[DFT (r2SCAN)] Ag2CrO2, (10-10) film, about 10 Å thick: DOS within ~0.2 eV of EF = 0.253 states/eV per atom, spin polarization near the Fermi level = 65.78 %, highest spin magnetic moment among all atomic sites = 2.511 μB
[hybrid DFT (HSE06)] ZnTe: unit cell dimension a = 6.145 Å; vs expt.: a = 6.1 Å (bulk)
[HSE06@PBE] monoclinic PtSn₂S₆ (space group C2/m), 2D slab, 2-layer slab: calculated band gap Eg = 2.3 eV
[DFT (PBEsol)] triclinic SnCd₂SeS₃ (space group P1): effective mass of electrons = 0.15 mₑ
[PET-OMat-S (machine-learned potential)] cubic InScMgCa (space group F-43m), Y substituting for Sc (YSc), on 1 of 8 sublattice sites: substitutional energy = -0.2 eV
[rVV10] In2Te5 (space group C2/m), sheet, 3 layers: cleavage energy = 0.4 J m-2
[v2-sregTM] orthorhombic VMgO₃ (space group Cmcm): highest spin magnetic moment among all atomic sites = 0.974 μB
[DFT (r2SCAN)] trigonal Al₂InPSb₂ (11-20) surface (space group P3m1), thickness t = 10.7 Å: surface energy σ = 0.4 J m-2
[r2SCAN+SOC] orthorhombic Ga₂Mg₄Sr (100) surface (space group Cmmm), thickness t = 11.3 Å: DOS within ~0.2 eV of EF = 0.508 states/eV per atom
[DFT (PBEsol)] rhombohedral LaCaPTe (space group R3m): effective mass of electrons = 0.36 mₑ
[sX-LDA] cubic ZnPtHfMg (space group F-43m), Al substituting for Pt (AlPt), 25% Al-doped: DOS within ~0.4 eV of EF = 0.306 states/eV per atom
[SOGGA11] Ta2GaC MAX phase (space group P63/mmc), Ni substituting for Ga, 1 in 8 (remark: doubtful: it includes the strain energy of another functional's geometry): substitutional energy = 0.5 eV